{"compound": "CaReF6", "space_group": "R-3m", "method": "DD-RSH-CAM", "theoretical Eg [eV]": 7.6}
{"compound": "C6H6N2O2Te", "space_group": "P-1, triclinic", "method": "r²SCAN+D3(BJ)", "longest center-to-vertex distance in the O coordination polyhedron [Å]": 1.249}
{"compound": "Sc2IrCrO8", "space_group": "Cmmm", "method": "PET-OMat-S (machine-learned potential)", "frequency of the lowest Γ-point optical mode (negative values denote imaginary frequencies) [1/cm]": 144.3}
{"compound": "BrI2", "space_group": "C2, monoclinic", "system": "-0.5% [100] uniaxial strain", "method": "GW (G0W0 from HSE06)", "remark": "doubtful: the step to a band edge, which was taken from another method's bands, may not hold here", "theoretical Eg [eV]": 2.9}
{"compound": "Co2Ni3Pd2", "space_group": "Cm, monoclinic", "method": "DFT-PBEsol", "a [Å]": 8.088, "b-axis lattice constant [Å]": 3.594, "lattice constant c [Å]": 5.704, "density ρ [g/cm³]": 10.26, "mean nearest-neighbour distance [Å]": 2.509, "cell angle beta (conventional cell) [deg]": 98.22}
{"compound": "Hf2O6PbSr", "space_group": "Imm2, orthorhombic", "method": "r²SCAN+rVV10", "theoretical minimum direct band gap [eV]": 4.193}
{"compound": "AsSc3Te4Zn", "space_group": "P1, triclinic", "method": "DFT-PBEsol", "formation enthalpy [eV per atom]": -0.7}
{"compound": "CdF2", "space_group": "Pnma", "system": "+3% biaxial strain in the (010) plane", "expt.": "unstrained CdF2 (Fm-3m): band gap = 8.0 eV (approximate)", "method": "hybrid DFT (HSE06)", "theoretical Eg [eV]": 4.9}